DFT (PBEsol) gives the (010) surface of MnFeCo2 [Imm2] (6.0 Å film) a magnetic moment of 2.35 Bohr magnetons per atom.

r2SCAN meta-GGA gives an intermetallic Fe3CoNi2(0 1 0) slab [No. 12] (3.6 Å slab) a magnetic moment of 2.13 Bohr magnetons per atom.

DFT (PBEsol) gives neodymium zirconium oxide (Nd2Zr2O7) [No. 227] a magnetic moment of 0.55 Bohr magnetons per atom.

r2SCAN+rVV10 predicts that intermetallic CoAg [No. 123] has a magnetic moment of 0.93 Bohr magnetons per atom.

DFT (PBEsol) predicts that the (11-20) face of chromium manganese telluride (CrMnTe2) [No. 164] (8.2 Å slab) has a magnetic moment of 1.86 Bohr magnetons per atom.

DFT (PBEsol) predicts that the (11-20) surface of MnZnTe2 [R3m] (4.3 Å film) (remark: not the ground state) has a magnetic moment of 1.25 Bohr magnetons per atom.

WC gives an intermetallic MnFe2Ni3(0 0 1) slab [No. 10] (12.2 Å slab) a magnetic moment of 1.59 Bohr magnetons per atom.

r2SCAN meta-GGA predicts that an intermetallic PtNi3(0 0 1) slab [No. 12] (8.5 Å slab) has a magnetic moment of 0.75 Bohr magnetons per atom.

DFT (PBE) gives antiperovskite CGaMn3 a magnetic moment of 0.80 Bohr magnetons per atom. In experiments on it, the saturation moment per atom is 0.852 μB (cubic perovskite, ferromagnetic cubic phase).

HSE06 hybrid DFT predicts that an atomically thin sheet of manganese selenophosphate (MnPSe3) has a magnetic moment of 1.00 Bohr magnetons per atom.

DFT (PBEsol) predicts that the (100) surface of KCoMnAs2 [I-4m2] (7.6 Å film) has a magnetic moment of 0.60 Bohr magnetons per atom.

r2SCAN meta-GGA gives a Heusler-type trimanganese silicide(1 1 0) slab (7.9 Å slab) (remark: doubtful) a magnetic moment of 1.70 Bohr magnetons per atom.

DFT (PBEsol) gives a sheet of HfVSe4 [C2/m] (2 layers) a magnetic moment of 0.19 Bohr magnetons per atom.

DFT (PBE) gives a (100) film of Na2Au3 (about 7 Å thick, with Ni for the outermost Au) a magnetic moment of 0.30 Bohr magnetons per atom.

HSE06 hybrid DFT predicts that barium strontium copper oxide (BaSrCuO3) [No. 59] (remark: doubtful) has a magnetic moment of 0.17 Bohr magnetons per atom.

DFT (PBEsol) predicts that the (1 1 1) face of nickel (Ni) (4.0 Å slab) has a magnetic moment of 0.72 Bohr magnetons per atom.

DFT (PBEsol) gives an intermetallic Mn2PdNi(1 1 0) slab [No. 123] (8.1 Å slab) a magnetic moment of 2.18 Bohr magnetons per atom.

RPBE gives the (100) surface of Co2Cu [C2/m] (9.0 Å film) a magnetic moment of 1.12 Bohr magnetons per atom.

DFT (PBEsol) gives an intermetallic CoCu(11-20) slab [No. 187] (6.1 Å slab) a magnetic moment of 0.85 Bohr magnetons per atom.

DFT (PBE) predicts that cupric ferrite (CuFe2O4) [No. 227] has a magnetic moment of 0.43 Bohr magnetons per atom. In the lab, CuFe2O4 (Fd-3m) shows a saturation moment per atom of 0.186 μB (spinel, 0 K).

DFT-LDA gives the (0001) face of vanadium digermanide (VGe2) [No. 180] (10.9 Å slab) a magnetic moment of 0.16 Bohr magnetons per atom.

DFT (PBEsol) gives an intermetallic PdNi(10-10) slab [No. 166] (5.4 Å slab) a magnetic moment of 0.59 Bohr magnetons per atom.

mBJ gives hafnium vanadium sulfide (HfVS4) [No. 7] a magnetic moment of 0.17 Bohr magnetons per atom.

rev-vdW-DF2 gives an atomically thin sheet of hafnium vanadium telluride (HfVTe4) [No. 10] (layer count 1) a magnetic moment of 0.24 Bohr magnetons per atom.